Relaxed structures from a DFT study of interstitial H near the interface of amorphous HfO2 on amorphous Al2O3

They can include metastable forms and reference structures, such as a clean host or a free molecule. Learned potentials proposed many of the starting structures, and made any amorphous part.

A periodic cell (Al52HHf40O158, charge -1), relaxed in r2SCAN:
251
Lattice="11 0 0 0 11 0 0 0 23.3476" pbc="T T T"
Al 7.763 5.733 0.008
O 0.74 4.516 0.16
Hf 0.024 6.548 0.272
Hf 1.173 9.491 0.305
Hf 4.661 2.294 0.436
O 2.396 0.163 0.51
O 9.655 3.078 0.514
O 3.73 5.444 0.51
O 7.089 7.246 0.658
Hf 8.135 1.86 0.826
Hf 4.475 9.988 0.964
O 1.735 7.606 1.135
Hf 8.021 8.942 1.087
O 9.991 8.191 1.167
O 4.394 7.809 1.319
O 8.561 10.989 1.478
O 7.451 4.946 1.592
O 0.958 1.934 1.662
Hf 5.32 5.803 1.841
O 6.273 9.828 1.786
O 4.361 1.127 2
O 5.017 3.744 1.95
O 10.141 5.596 2.012
Hf 0.037 3.751 2.166
O 0.82 9.88 2.308
O 6.99 1.758 2.595
O 3.381 9.901 2.643
Hf 2.269 0.685 2.732
Hf 2.843 7.953 3.047
O 1.605 4.412 3.055
Hf 10.596 8.398 3.159
O 8.389 9.044 3.17
Hf 8.411 5.252 3.336
O 3.86 6.242 3.322
Hf 7.316 10.898 3.374
O 6.562 6.431 3.479
Hf 5.21 2.588 3.641
O 9.508 3.462 3.56
O 1.086 7.208 3.616
O 3.369 1.825 4.079
O 9.381 6.962 4.165
O 7.029 3.955 4.333
O 1.149 0.824 4.411
O 8.889 0.56 4.493
O 4.464 4.197 4.577
Hf 2.559 5.1 4.635
Hf 7.417 7.92 4.713
O 6.276 9.707 4.675
O 3.123 8.425 4.953
O 10.699 9.157 5.004
O 6.384 1.516 5.107
Hf 8.319 2.504 5.076
Hf 10.665 0.105 5.526
O 1.767 3.471 5.552
Hf 5.731 5.516 5.55
O 7.742 6.014 5.716
O 5.669 7.511 5.783
O 4.072 0.186 5.968
Hf 2.517 1.555 6.023
O 1.33 6.138 5.999
Hf 4.567 9.228 5.966
Hf 10.489 7.181 6.106
O 10.042 5.089 6.203
O 8.48 8.581 6.226
O 10.177 2.066 6.273
O 3.798 5.586 6.594
O 4.147 2.715 6.779
O 1.309 10.996 6.821
O 8.016 3.203 6.899
Hf 5.517 1.194 7.145
Hf 0.552 4.005 7.059
O 0.805 8.251 7.373
O 9.788 10.606 7.382
O 7.572 0.81 7.545
O 6.247 5.046 7.481
Hf 8.369 5.122 7.531
Hf 7.87 9.806 7.608
O 5.823 10.025 7.593
Hf 2.439 6.971 7.682
O 3.692 8.622 7.79
O 1.591 2.333 7.864
O 9.547 6.946 7.875
Hf 9.211 1.805 8.193
Hf 4.551 4.188 8.194
O 1.527 5.205 8.31
Hf 0.548 9.995 8.431
O 3.936 0.661 8.533
O 9.995 3.736 8.479
O 5.748 2.568 8.677
O 4.034 6.001 9.21
O 10.596 0.748 9.444
O 8.402 9.229 9.373
Hf 4.401 9.816 9.355
Hf 2.515 1.701 9.572
O 3.187 3.624 9.623
O 8.366 5.535 9.572
O 1.857 7.254 9.736
O 2.141 10.343 9.683
O 8.241 2.47 9.912
Hf 9.474 7.374 9.899
O 5.944 8.393 9.978
O 10.924 8.892 10.095
Hf 2.107 5.315 10.281
O 5.984 10.979 10.275
Hf 6.049 2.104 10.627
O 0.719 3.888 10.563
Hf 9.522 4.055 10.554
Hf 4.819 6.923 10.811
O 5.7 4.091 10.88
O 3.714 8.608 10.92
O 10.495 6.062 11.037
O 4.052 1.664 11.061
Hf 7.283 9.629 11.082
Hf 1.684 8.901 11.348
Hf 10.402 0.569 11.447
O 1.465 1.473 11.387
O 8.456 7.921 11.54
O 8.4 0.237 11.733
O 10.177 2.51 11.947
O 3.29 5.965 11.903
Al 0.877 3.115 12.146
O 6.316 6.463 12.115
O 8.356 4.448 12.166
Al 6.612 4.708 12.19
O 0.263 10.057 12.415
Al 3.032 1.237 12.47
O 2.746 10.417 12.489
O 6.654 2.113 12.639
Al 10.789 6.255 12.781
O 1.214 7.367 12.757
Al 7.599 7.357 13.034
O 6.897 9.113 13.034
O 0.572 4.688 13.104
Al 8.247 1.35 13.301
O 2.239 2.862 13.286
O 4.323 0.79 13.641
O 9.148 6.369 13.633
Al 2.825 6.601 13.558
O 9.898 0.68 13.747
O 3.664 8.168 13.867
O 6.655 4.518 13.96
Al 5.732 1.629 14.116
Al 8.455 4.533 14.063
Al 3.453 10.031 14.122
Al 0.37 10.543 14.177
O 8.768 2.797 14.3
O 4.425 5.828 14.443
O 7.087 0.517 14.511
H 1.748 9.642 14.496
Al 1.547 4.078 14.622
Al 6.819 9.774 14.683
O 6.795 7.244 14.754
O 0.924 1.136 14.967
Al 10.293 2.067 14.987
O 1.989 5.842 15.009
Al 4.937 7.532 14.971
Al 5.406 4.586 15.175
O 5.202 9.46 15.319
O 10.906 3.768 15.412
O 10.56 9.607 15.402
O 5.306 2.762 15.457
O 3.272 10.954 15.712
O 8.476 5.13 15.847
O 8.097 9.19 15.751
O 2.494 3.238 15.932
Al 8.181 7.341 15.941
Al 2.328 1.403 15.981
O 9.931 7.052 16.312
O 9.683 1.197 16.399
Al 10.281 5.163 16.465
Al 9.247 10.394 16.48
O 4.249 7.294 16.628
Al 10.976 8.427 16.643
Al 2.348 6.293 16.758
O 5.865 4.918 16.905
Al 4.378 10.292 16.947
Al 5.563 2.335 17.216
O 1.594 7.924 17.176
O 0.794 5.499 17.325
O 7.281 2.875 17.436
Al 7.633 4.7 17.37
O 5.406 0.649 17.539
O 7.318 7.138 17.504
Al 8.568 1.696 17.625
O 7.999 0.046 17.683
O 2.547 1.59 17.711
Al 2.561 3.419 17.738
Al 5.559 7.584 17.785
O 10.258 9.645 17.78
O 3.217 5.173 17.89
O 9.662 4.417 18.011
O 5.456 9.284 18.015
O 2.938 10.095 18.13
O 4.447 3.155 18.422
Al 4.915 4.963 18.466
Al 6.712 10.37 18.645
Al 2.124 8.687 18.681
O 1.212 3.535 18.941
Al 0.222 5.024 19.005
O 7.648 5.167 19.107
Al 2.698 0.527 19.196
O 9.176 2.095 19.2
O 5.294 6.573 19.173
Al 7.975 7.06 19.279
Al 10.695 10.383 19.308
O 0.863 0.656 19.511
O 7.544 8.951 19.475
Al 8.85 3.893 19.633
O 9.678 7.049 19.561
O 0.74 9.033 19.748
O 1.102 6.288 19.937
O 3.081 7.924 19.915
O 6.685 0.478 20.134
Al 1.009 2.305 20.192
O 2.76 1.983 20.286
O 5.361 4.444 20.283
Al 3.975 3.214 20.38
O 9.452 10.813 20.448
Al 0.01 7.596 20.481
O 3.787 10.648 20.494
Al 8.26 1.306 20.558
O 10.311 4.28 20.57
Al 2.683 6.32 20.754
O 7.859 3.087 20.906
Al 5.72 6.116 20.98
O 7.228 7.048 20.999
O 2.97 4.538 21.098
Al 3.974 8.903 21.126
Al 7.217 8.792 21.185
Al 5.26 0.336 21.266
O 5.055 2.268 21.437
O 5.633 9.405 21.588
Al 6.378 3.515 21.657
O 4.307 6.973 21.712
O 0.467 2.417 21.899
O 0.071 8.115 22.205
Al 9.503 10.656 22.188
O 8.433 1.033 22.339
Al 10.37 3.881 22.36
O 6.387 5.13 22.415
O 1.916 6.347 22.4
O 8.356 9.326 22.448
O 9.423 5.554 22.733
O 3.098 8.973 22.757
Al 2.481 4.569 22.877
O 0.053 10.977 22.907
O 5.131 0.412 23.04
O 2.798 2.805 23.217
Al 1.322 1.552 23.272
O 6.592 2.75 23.312
Al 3.288 7.157 23.345

A periodic cell (Al52HHf40O158, net moment 1 μB), relaxed in r2SCAN:
251
Lattice="11 0 0 0 11 0 0 0 23.3476" pbc="T T T"
Al 3.317 7.167 0.016
O 0.764 4.522 0.148
Hf 0.057 6.56 0.245
Hf 1.201 9.51 0.34
Hf 4.703 2.298 0.441
O 2.425 0.176 0.528
O 9.679 3.083 0.508
O 3.764 5.458 0.527
O 7.132 7.261 0.623
Hf 8.178 1.847 0.808
Hf 4.526 9.994 0.972
Hf 8.076 8.947 1.089
O 1.754 7.612 1.162
O 10.063 8.236 1.15
O 4.434 7.83 1.324
O 8.607 10.985 1.468
O 7.486 4.971 1.589
O 0.999 1.945 1.677
Hf 5.364 5.82 1.849
O 6.324 9.83 1.799
O 4.412 1.149 2.007
O 5.069 3.759 1.955
O 10.194 5.646 2.012
Hf 0.08 3.776 2.151
O 0.883 9.87 2.348
O 7.063 1.765 2.611
O 3.438 9.935 2.646
Hf 2.352 0.726 2.754
O 1.65 4.414 3.047
Hf 2.902 7.995 3.064
Hf 10.668 8.34 3.149
O 8.45 9.035 3.168
Hf 8.438 5.263 3.334
O 3.911 6.277 3.317
Hf 7.39 10.896 3.373
O 9.55 3.48 3.531
O 6.603 6.461 3.488
Hf 5.292 2.63 3.66
O 1.184 7.183 3.694
O 3.482 1.83 4.133
O 9.425 6.961 4.181
O 7.091 3.965 4.34
O 1.261 0.858 4.441
O 8.971 0.559 4.483
O 4.512 4.226 4.606
Hf 2.607 5.159 4.608
Hf 7.464 7.93 4.732
O 6.355 9.745 4.716
O 3.213 8.523 4.95
O 10.774 9.157 4.978
O 6.457 1.549 5.141
Hf 8.394 2.509 5.053
Hf 10.77 0.107 5.483
O 1.904 3.514 5.569
Hf 5.718 5.548 5.636
O 7.75 6.044 5.749
O 5.758 7.579 5.859
O 1.324 6.051 6.043
Hf 4.639 9.276 6.013
O 4.177 0.257 6.065
Hf 2.63 1.627 6.096
O 10.051 5.083 6.126
Hf 10.522 7.179 6.09
O 10.287 2.084 6.182
O 8.579 8.604 6.222
O 3.812 5.86 6.458
O 1.418 0.017 6.826
O 8.098 3.173 6.908
O 4.34 2.809 6.984
Hf 0.633 4.128 7.013
Hf 5.653 1.232 7.174
O 0.917 8.204 7.313
O 9.904 10.619 7.405
O 7.732 0.817 7.495
O 6.275 5.006 7.517
Hf 8.421 5.109 7.488
Hf 7.926 9.829 7.586
Hf 2.556 6.948 7.653
O 5.882 10.112 7.673
O 1.596 2.426 7.829
O 3.701 8.692 7.829
O 9.591 6.924 7.863
Hf 9.424 1.796 8.084
O 10.063 3.805 8.42
O 1.49 5.336 8.403
Hf 0.645 9.931 8.357
O 3.865 0.786 8.642
Hf 4.873 4.024 8.607
O 6.002 2.353 8.909
O 4.116 5.896 9.272
O 10.991 0.814 9.366
O 8.402 9.248 9.377
Hf 4.285 9.928 9.404
O 8.373 5.479 9.54
Hf 2.213 1.649 9.6
O 3.177 3.51 9.674
O 2.127 10.342 9.73
O 2.245 7.309 9.922
Hf 9.431 7.324 9.879
O 10.998 8.673 9.914
O 8.855 2.175 9.993
O 5.799 8.449 9.995
Hf 2.184 5.227 10.29
O 5.861 10.944 10.394
Hf 9.576 4.053 10.525
O 0.776 3.793 10.555
O 5.605 3.98 10.769
Hf 4.533 7.134 10.837
Hf 5.609 1.891 10.862
O 10.504 6.046 11.044
Hf 7.242 9.602 11.062
O 3.726 1.487 11.23
O 3.648 8.961 11.22
Hf 10.188 0.838 11.288
Hf 1.532 8.893 11.338
O 8.359 7.869 11.492
O 1.289 1.441 11.573
O 8.241 0.268 11.766
O 8.221 4.395 12.034
Al 6.494 4.74 12.044
O 3.239 5.923 11.992
O 6.126 6.484 12.011
O 10.168 2.688 12.118
O 10.976 10.108 12.099
Al 0.877 3.166 12.219
Al 2.748 1.199 12.712
O 6.465 2.07 12.691
Al 10.756 6.272 12.814
O 1.173 7.431 12.766
Al 7.456 7.317 12.964
O 6.809 9.086 12.995
O 0.66 4.758 13.097
O 2.124 10.451 13.207
Al 8.116 1.32 13.324
O 2.251 2.891 13.354
O 8.997 6.306 13.531
O 4.252 0.627 13.636
Al 2.762 6.592 13.604
O 9.812 0.715 13.686
O 6.557 4.569 13.842
Al 0.332 10.658 13.867
Al 8.343 4.525 13.956
O 3.54 8.19 13.989
Al 5.62 1.539 14.185
O 8.623 2.798 14.295
Al 3.572 10.01 14.254
O 7.013 0.467 14.527
O 4.374 5.86 14.474
Al 1.528 4.078 14.666
H 10.871 6.818 14.669
O 6.727 7.294 14.74
Al 6.816 9.703 14.661
O 0.859 1.188 14.882
Al 10.216 2.103 14.906
Al 4.881 7.525 15.02
Al 5.371 4.596 15.124
O 1.979 5.822 15.065
O 10.817 9.618 15.209
O 10.837 3.79 15.341
O 5.167 9.491 15.307
O 5.215 2.785 15.394
O 8.213 9.166 15.608
O 8.42 5.192 15.791
O 3.065 10.807 15.772
Al 8.169 7.294 15.887
Al 2.186 1.339 16.033
O 2.406 3.19 15.981
O 9.646 1.204 16.322
O 9.941 7.088 16.273
Al 9.307 10.408 16.344
Al 10.243 5.148 16.432
Al 0.053 8.463 16.522
O 4.275 7.331 16.683
Al 2.293 6.259 16.802
O 5.843 4.885 16.872
Al 4.333 10.3 16.998
Al 5.506 2.383 17.163
O 1.617 7.917 17.153
Al 7.626 4.652 17.323
O 0.727 5.501 17.334
O 5.305 0.71 17.354
O 7.246 2.842 17.36
O 7.332 7.17 17.481
Al 8.514 1.647 17.563
O 10.339 9.704 17.633
O 8.002 10.972 17.596
O 2.487 1.547 17.742
Al 2.538 3.385 17.774
Al 5.588 7.616 17.813
O 9.592 4.365 17.935
O 3.192 5.167 17.899
O 5.504 9.329 18.033
O 2.948 10.072 18.198
O 4.413 3.159 18.414
Al 4.904 4.973 18.453
Al 2.113 8.657 18.687
Al 6.848 10.265 18.685
O 1.169 3.542 18.942
Al 0.164 5.046 19.018
O 9.135 2.049 19.133
O 7.62 5.129 19.058
Al 2.688 0.51 19.248
O 5.308 6.577 19.175
Al 10.691 10.382 19.238
Al 8.004 6.984 19.259
O 9.726 6.888 19.497
O 7.647 8.877 19.495
O 0.858 0.637 19.554
Al 8.823 3.842 19.583
O 0.676 8.99 19.673
O 3.064 7.926 19.942
O 1.122 6.26 19.951
O 6.705 0.44 20.087
Al 1.002 2.31 20.198
O 2.755 1.997 20.286
O 5.364 4.439 20.271
Al 3.983 3.214 20.389
O 9.451 10.784 20.396
Al 8.268 1.283 20.532
O 10.273 4.236 20.54
Al 0.003 7.557 20.454
O 3.788 10.653 20.533
Al 2.695 6.317 20.774
O 7.844 3.05 20.861
Al 5.729 6.099 20.983
O 7.267 6.993 20.988
O 2.99 4.54 21.117
Al 3.988 8.899 21.14
Al 7.256 8.733 21.206
Al 5.29 0.321 21.256
O 5.076 2.251 21.42
O 5.67 9.387 21.542
Al 6.392 3.501 21.645
O 4.332 6.977 21.716
O 0.488 2.424 21.91
Al 9.545 10.636 22.144
O 0.07 8.092 22.164
O 8.478 1.02 22.31
Al 10.384 3.882 22.35
O 6.402 5.112 22.412
O 1.947 6.359 22.421
O 8.393 9.315 22.438
O 9.451 5.548 22.719
O 3.125 8.977 22.776
Al 2.515 4.575 22.896
O 0.084 10.964 22.889
O 5.181 0.405 23.035
O 2.837 2.812 23.229
Al 1.358 1.566 23.283
O 6.631 2.739 23.3
Al 7.787 5.733 23.336

A periodic cell (Al52HHf40O158, charge +1), relaxed in r2SCAN:
251
Lattice="11 0 0 0 11 0 0 0 23.3476" pbc="T T T"
Al 3.294 7.186 0.015
O 0.736 4.549 0.136
Hf 0.035 6.598 0.189
Hf 4.671 2.325 0.441
Hf 1.174 9.531 0.35
O 2.394 0.202 0.543
O 9.652 3.115 0.506
O 3.74 5.474 0.518
O 7.132 7.292 0.636
Hf 8.165 1.86 0.791
Hf 8.08 8.983 1.044
Hf 4.513 10.014 0.964
O 10.08 8.294 1.1
O 1.722 7.621 1.169
O 4.412 7.842 1.326
O 8.597 0.011 1.485
O 7.466 4.986 1.576
O 0.964 1.969 1.668
Hf 5.34 5.843 1.849
O 6.321 9.852 1.769
O 4.4 1.173 2.007
O 5.049 3.783 1.965
O 10.197 5.719 2.011
Hf 0.067 3.812 2.131
O 0.875 9.852 2.371
O 7.067 1.781 2.632
O 3.428 9.956 2.637
Hf 2.329 0.74 2.737
O 1.645 4.421 3.031
Hf 2.884 8.019 3.059
Hf 10.659 8.268 3.113
O 8.441 9.018 3.139
Hf 8.413 5.272 3.311
O 3.9 6.301 3.328
Hf 7.39 10.893 3.343
O 9.538 3.504 3.514
O 6.59 6.463 3.49
Hf 5.281 2.646 3.66
O 1.194 7.148 3.726
O 3.469 1.837 4.124
O 9.397 6.954 4.196
O 7.079 3.982 4.337
O 1.233 0.878 4.426
O 8.951 0.563 4.496
O 4.485 4.236 4.619
Hf 2.576 5.188 4.59
Hf 7.438 7.94 4.718
O 6.342 9.754 4.701
O 3.189 8.566 4.941
O 10.765 9.131 4.944
Hf 8.374 2.523 5.035
O 6.439 1.585 5.18
Hf 10.751 0.079 5.447
O 1.882 3.526 5.543
Hf 5.679 5.556 5.658
O 7.706 6.062 5.783
O 5.721 7.586 5.838
Hf 4.62 9.285 6.01
O 4.176 0.276 6.078
Hf 2.612 1.634 6.05
O 10.022 5.082 6.113
O 1.3 6.036 6.079
Hf 10.509 7.177 6.074
O 10.285 2.08 6.2
O 8.56 8.605 6.215
O 3.784 5.866 6.489
O 1.433 0.013 6.787
O 8.081 3.169 6.904
O 4.313 2.818 7.038
Hf 0.616 4.115 6.987
Hf 5.644 1.246 7.192
O 0.901 8.192 7.323
O 9.91 10.607 7.383
Hf 8.386 5.114 7.462
O 7.727 0.821 7.58
O 6.232 5.002 7.553
Hf 7.93 9.829 7.588
Hf 2.522 6.915 7.697
O 5.886 10.087 7.675
O 1.623 2.431 7.808
O 9.584 6.918 7.862
O 3.693 8.66 7.851
Hf 9.435 1.796 8.07
Hf 0.692 9.945 8.314
O 10.023 3.812 8.397
O 1.472 5.271 8.432
Hf 4.827 4.029 8.647
O 3.928 0.731 8.656
O 6 2.383 8.933
O 0.053 0.814 9.284
O 4.06 5.923 9.316
O 8.409 9.233 9.379
Hf 4.355 9.862 9.406
Hf 2.298 1.633 9.547
O 8.357 5.506 9.548
O 2.168 10.286 9.739
O 3.102 3.54 9.761
Hf 9.472 7.384 9.845
O 2.025 7.269 9.942
O 10.958 8.794 9.942
O 8.992 2.169 10.097
O 5.862 8.401 10.053
Hf 9.531 4.127 10.447
Hf 2.025 5.228 10.363
O 5.961 10.919 10.401
O 0.585 3.715 10.652
O 5.642 3.973 10.827
Hf 5.697 1.866 10.886
Hf 4.646 7.028 10.892
O 10.575 6.048 10.971
Hf 7.308 9.583 11.103
Hf 10.301 0.776 11.201
O 3.822 1.472 11.205
O 3.668 8.828 11.167
Hf 1.567 8.862 11.29
O 1.395 1.423 11.448
O 8.446 7.845 11.518
O 8.408 0.188 11.892
O 3.199 5.95 11.99
O 6.245 6.401 12.044
O 8.347 4.269 12.1
Al 6.597 4.649 12.104
O 10.988 10.152 12.175
Al 0.859 3.037 12.279
Al 2.823 1.172 12.66
O 6.553 2.003 12.716
O 10.37 2.138 12.687
Al 10.742 6.205 12.752
O 1.074 7.438 12.871
O 0.671 4.712 13.045
Al 7.545 7.275 12.99
O 6.848 9.037 13.001
O 2.191 10.452 13.153
O 2.256 2.818 13.371
Al 8.199 1.15 13.453
O 9.091 6.247 13.55
O 4.307 0.61 13.609
Al 2.793 6.566 13.625
O 6.622 4.508 13.891
Al 0.384 10.624 13.897
O 3.553 8.168 13.964
Al 8.412 4.424 14.059
Al 5.659 1.522 14.198
H 0.669 8.373 14.163
Al 3.614 10.003 14.236
O 9.608 0.21 14.399
O 8.611 2.664 14.382
O 4.411 5.829 14.452
O 6.974 0.394 14.598
Al 1.517 4.077 14.657
Al 6.83 9.62 14.679
O 6.777 7.299 14.755
O 0.419 9.065 14.843
O 0.848 1.089 14.907
Al 10.245 2.079 14.953
O 1.968 5.816 15.047
Al 4.894 7.505 15.014
Al 5.401 4.567 15.151
O 10.806 3.829 15.278
O 5.168 9.441 15.292
O 5.236 2.743 15.441
O 8.258 9.177 15.647
O 3.124 10.838 15.748
O 8.42 5.143 15.816
Al 8.194 7.337 15.938
Al 2.198 1.336 16.025
O 2.36 3.179 15.973
O 9.949 7.061 16.227
Al 9.168 10.688 16.204
Al 10.228 5.156 16.44
O 9.798 1.448 16.544
Al 0.064 8.403 16.486
O 4.251 7.293 16.657
Al 2.299 6.246 16.799
O 5.831 4.908 16.886
Al 4.322 10.3 17.011
Al 5.523 2.355 17.226
O 1.619 7.885 17.16
O 0.731 5.476 17.316
O 10.43 9.882 17.276
Al 7.608 4.708 17.372
O 5.37 0.661 17.477
O 7.227 2.895 17.458
O 7.309 7.147 17.483
O 8.016 0.114 17.581
O 2.537 1.546 17.725
Al 8.573 1.8 17.668
Al 2.524 3.38 17.771
Al 5.556 7.599 17.799
O 3.18 5.144 17.891
O 9.572 4.417 17.974
O 5.486 9.308 17.984
O 2.93 10.08 18.178
O 4.409 3.152 18.43
Al 4.885 4.967 18.468
Al 6.761 10.391 18.598
Al 2.082 8.672 18.664
O 1.147 3.529 18.929
Al 0.168 5.04 19.009
Al 10.635 10.449 19.04
O 7.587 5.181 19.108
Al 2.672 0.52 19.24
O 9.173 2.142 19.243
O 5.243 6.592 19.171
Al 7.958 7.051 19.264
O 7.581 8.966 19.428
O 0.836 0.645 19.482
O 9.667 6.966 19.477
O 0.554 9.015 19.487
Al 8.802 3.93 19.655
O 1.09 6.304 19.915
O 2.985 7.988 19.977
O 6.683 0.499 20.089
Al 0.957 2.297 20.181
O 2.716 2.005 20.287
O 5.324 4.465 20.285
O 9.443 10.806 20.299
Al 3.938 3.233 20.402
Al 10.966 7.615 20.393
O 3.768 10.679 20.519
Al 8.248 1.33 20.554
O 10.276 4.318 20.561
Al 2.652 6.353 20.768
O 7.828 3.106 20.918
Al 5.698 6.14 20.977
O 7.209 7.077 20.966
O 2.942 4.569 21.106
Al 7.223 8.822 21.147
Al 3.957 8.933 21.151
Al 5.262 0.358 21.254
O 5.04 2.287 21.435
O 5.638 9.437 21.552
Al 6.353 3.542 21.66
O 4.295 7.012 21.708
O 0.448 2.438 21.893
Al 9.577 10.632 22.044
O 0.072 8.142 22.103
O 8.509 1.019 22.3
Al 10.363 3.905 22.346
O 6.378 5.161 22.409
O 1.917 6.387 22.416
O 8.389 9.347 22.386
O 9.422 5.583 22.718
O 3.101 9.005 22.793
Al 2.487 4.596 22.888
O 0.085 10.979 22.851
O 5.143 0.439 23.033
O 2.802 2.833 23.221
Al 1.324 1.583 23.271
O 6.606 2.756 23.309
Al 7.765 5.767 23.336
